Computed values

ScCuGa2 in No. 63 | r²SCAN | a-axis resistivity at room temperature 25 μΩ·cm | ρ (I ∥ b) at room temperature 19 μΩ·cm | ρ_c(300 K) 28 μΩ·cm
Sn2P2S6 in P21/c, electrons | r2SCAN + SOC | Seebeck coefficient at 600 K and a carrier concentration of 1e+18 cm⁻³ -586 μV/K | Seebeck coefficient at 600 K and a carrier concentration of 1e+19 cm⁻³ -388 μV/K | Seebeck coefficient at 600 K and a carrier concentration of 1e+20 cm⁻³ -194 μV/K | Seebeck coefficient at 600 K and a carrier concentration of 1e+21 cm⁻³ -56 μV/K
Hg2GeSiAs4 in No. 82, T/K = 300 | r2SCAN+rVV10 | frequency at which the normalised accumulated lattice thermal conductivity for 100 nm crystallites reaches 50% 43 1/cm | frequency at which the normalised accumulated lattice thermal conductivity for 100 nm crystallites reaches 90% 111 1/cm
Sr5As2OSe in No. 36, T/K = 600 | r2SCAN+rVV10 | phonon thermal conductivity (κ_ph) 0.78 W/(m·K) | isotopically pure lattice thermal conductivity 0.78 W/(m·K) | polycrystalline lattice thermal conductivity (100 nm grain size) 0.71 W/(m·K) | phonon thermal diffusivity 0.54 mm²/s | heat capacity at constant volume (C_v) 1.44 MJ/(m³ K) | C_v-weighted anharmonic phonon linewidth as % of frequency 5.2